OFR2 run on Pt2ZnSn4 in R-3m finished: near-Fermi-level density of states (DOS, window half-width ≈ 0.2 eV) = 0.353 states/eV per atom
r²SCAN run on La2RhPdB2N2 in C222 finished: near-Fermi-level density of states (DOS, window half-width ≈ 0.4 eV) = 0.299 states/eV per atom, ΔE vs. P-4m2 order = -5.805 meV/atom
PBEsol+DMFT run on Co3Ni3Ru2 in Pmmm finished: largest screened d-shell local moment in the paramagnetic phase = 0.606 μB, largest instantaneous d-shell magnetic moment = 1.590 μB, mass enhancement m*/m = 1.745
PET-OMAD-S (machine-learned potential) run on LiTiPtGa in P4/nmm finished: ΔE vs. F-43m order = 278.4 meV/atom
MACE-MPA-0 (machine-learned potential) run on Pt2VNiGe2 in P-4m2 finished: stiffness matrix element C11 = 190.0 GPa, stiffness matrix element C12 = 135.2 GPa, stiffness matrix element C13 = 131.5 GPa, stiffness matrix element C33 = 270.8 GPa, stiffness matrix element C44 = -93.35 GPa
HSE run on LuBiH2O2S2 in Pm finished: calculated lowest direct band-gap energy E_dir = 3.378 eV
MACE-MPA-0 (machine-learned potential) run on Li3CeSb2 in P-3m1 finished: cell volume per atom = 22.4 Å3/atom
GGA-PBEsol run on layered perovskite strontium pyroniobate in Cmc2_1, under biaxial strain of -4.5% in the (001) plane finished: calculated lowest direct band-gap energy E_dir = 3.324 eV; vs measured: unstrained Sr2Nb2O7 (layered perovskite, Cmc21): band gap = 3.9 eV
DFT-LDA run on Pb4HgSeTe4 in I4mm finished: near-Fermi-level density of states (DOS, window half-width ≈ 0.2 eV) = 0.316 states/eV per atom
r²SCAN run on CaPb2 in R-3m finished: cell volume per atom = 34.0 Å3/atom
rev-vdW-DF2 run on AgAuCu3In in P-3m1, P-3m1 order with 100% unlike pairs (remark: doubtful: it includes the strain energy of another functional's geometry) finished: formation energy from the elements = 0.00 eV atom⁻¹
r²SCAN run on W2MoSi2 in P4/mbm finished: cell volume per atom = 14.3 Å3/atom
SCAN0 run on LiAg2TaSe4 in I-4, -1.5% uniaxial strain along [100] finished: calculated band gap Eg = 2.88 eV
r²SCAN+rVV10 run on Zr3Ni3Ge2Si in P-62m finished: formation energy from the elements = -0.82 eV atom⁻¹
PET-MAD-S 1.6 (machine-learned potential) run on WV2Ge2Si4 in C2/m finished: cell volume per atom = 13.3 Å3/atom
SevenNet-l3i5 (machine-learned potential) run on BaAg2Ge3 in P6/mmm finished: cell volume per atom = 22.9 Å3/atom